{"compound": "bare W(110)", "system": "reaction C8H18O3P* → C8H18O2P* + O* at a full inhibitor layer of octylphosphonic acid (bound by OctPO3H2 → PC8H18O3* + ½ H2; 5.4 per nm²), 1.48 nm² cell", "method": "r²SCAN+rVV10", "remark": "an unconfirmed saddle; the saddle covers only part of the step", "dTS(P–O) of the bond cleaved in the reaction [Å]": 1.61, "lower bound on the imaginary frequency of the transition state [cm⁻¹]": 162}